crystal & space group & case & method & result \\
\hline
Ir13Al12Si16 & Pm-3m & neutral Ir vacancy & r2SCAN & change of the net moment by a vacancy 0.00 μB \\
N7Nb8O9 & P1 & - & r2SCAN & bulk modulus 261 GPa \\